Computed values

| formula | symmetry | system | theory | remark | result | measured |
|---|---|---|---|---|---|---|
| orthorhombic IrSiTa | Pnma, #62 | Sc(Ta) defect, sublattice concentration 1/8 | HSE12s | - | near-Fermi-level density of states (DOS, window half-width ≈ 0.4 eV) 0.258 states/eV per atom | - |
| orthorhombic CaO5V2 | Pmmn, #59 | S(O) defect (next to 1 V), sublattice concentration 1/20 | PBEsol+U | not the ground state | total magnetic moment per cell 8 μB; largest local spin magnetic moment μ_spin 1.084 μB | - |
| monoclinic As5Sc6Te | C2/m, #12 | Te(As)^0 defect (site 1 of 3), 36-atom supercell, elemental reference states | WC | doubtful: it includes the strain energy of another functional's geometry | formation energy 0.43 eV | - |
| rhombohedral Ba4BrHN2 | R-3m, #166 | v(Ba)^0 defect (6-fold site), 32-atom simulation cell | GW (G0W0 from r2SCAN) | doubtful | calculated largest energy gap near the Fermi level 1.083 eV; calculated HOMO-LUMO gap 1.083 eV | - |
| La2Bi2O4IBr3 | I4mm | - | r2SCAN+D3(BJ) | - | calculated E_gap 2.40 eV | - |
| orthorhombic Ni5PdSi3 | Amm2, #38 | - | MACE-MPA-0 (machine-learned potential) | doubtful: the cell and its end members may not have kept one structure | Pd2Si–Ni2Si mixing energy (P-62m endmembers as reference) 43.58 meV atom⁻¹ | - |
| (110)-oriented tetragonal CaLa surface | P4/nmm, #129 | film 10.5 angstroms in thickness | MS-B86bl | - | calculated E_gap 0.00 eV | - |
| rhombohedral In2S5Zn2 | R3m, #160 | freestanding sheet, 1L nanosheet | BEEF-vdW | doubtful | E_vac − EF 4.23 eV | - |
| trigonal IrO6RuSr | P312, #149 | - | DFT-r2SCAN | doubtful | net magnetization 0.11 μ_B/atom | - |
| (10-11)-oriented rhombohedral BaBiBrCa surface | R-3m, #166 | film 13.5 angstroms in thickness | DFT-HSE06 | - | surface energy γ 0.43 J/m2 | - |
| orthorhombic C2LaNaO6 | Pmc21, #26 | - | OFR2 | - | calculated largest energy gap near the Fermi level 4.240 eV; calculated HOMO-LUMO gap 4.240 eV | - |
| monoclinic HgS2Te3Zn4 | Cm, #8 | S(Te)^0 defect (next to 1 Hg and 3 Zn), 30-atom supercell, elemental reference states | DFT-HSE06 | - | formation energy -0.40 eV | - |
| KB2SbO6 | R-3 | - | DFT-HSE06 | - | calculated largest energy gap near the Fermi level 5.489 eV; calculated HOMO-LUMO gap 5.489 eV | - |
| monoclinic Ge8Ni5Pd2Pt | Pm, #6 | Li(Pd) defect (next to 6 Ge, 2 Ni and 2 Pt), sublattice concentration 1/4 | DFT-PBEsol | - | near-Fermi-level density of states (DOS, window half-width ≈ 0.4 eV) 0.326 states/eV per atom | - |
| rhombohedral BaCoF6 | R-3m, #166 | v(F)^0 defect, 32-atom simulation cell | r2SCAN+rVV10 | - | total magnetic moment per cell 19 μB; largest local spin magnetic moment μ_spin 3.445 μB | - |
| rhombohedral Mn3Ru3V2 | R3m, #160 | - | DFT-PBEsol | - | near-Fermi-level density of states (DOS, window half-width ≈ 0.4 eV) 0.870 states/eV per atom; spin polarisation in the vicinity of the Fermi level 52.75 %; largest local spin magnetic moment μ_spin 2.987 μB | - |
| Pd7SnGe2 | I4/mmm | (100) surface, 4.0 Å film | rev-vdW-DF2 | doubtful: it includes the strain energy of another functional's geometry | surface energy γ 1.39 J/m2 | - |
| tetragonal La2Ni2O5 | P42/m, #84 | - | MACE-MPA-0 (machine-learned potential) | - | cell volume per atom 13.9 Å³ per atom | - |
| (110)-oriented tetragonal MgNbZn2 surface | P4/mmm, #123 | film 6.2 angstroms in thickness | DFT-HSE06 | doubtful | near-Fermi-level density of states (DOS, window half-width ≈ 0.2 eV) 0.297 states/eV per atom | - |
| SrGa2S4 | Cccm | - | DFT-PBEsol | - | calculated largest energy gap near the Fermi level 2.603 eV; calculated HOMO-LUMO gap 2.603 eV | SrGa2S4 (orthorhombic, Fddd): band gap = 4.4 eV |
| tetragonal BaGe6Ir4 | I-42m, #121 | v(Ir)^0 defect, 33-atom supercell, elemental reference states | DFT (LDA) | doubtful: it includes the strain energy of another functional's geometry | formation energy 2.21 eV | - |
| hexagonal CrHf6Pb2 | P-62m, #189 | - | rSCAN | - | calculated E_gap 0.00 eV | - |
| cubic AlCrHfRu | F-43m, #216 | - | r2SCAN+rVV10 | - | largest local spin magnetic moment μ_spin 3.179 μB | - |
| tetragonal BiCu2La5 | I4/mcm, #140 | Ca(La) defect (12-fold site), sublattice concentration 1/20 | DFT-r2SCAN | - | lattice parameter along the a axis 8.425 Å; lattice parameter c 13.53 Å; average distance from the dopant site to its 12 nearest neighbors 3.577 Å; relative change in mean atomic volume -0.014 % | - |